formula & symmetry & method & calculated Eg [eV] \\
\hline
LaYCu2 & P4/mmm, no. 123 & HSE06 & 0.00 \\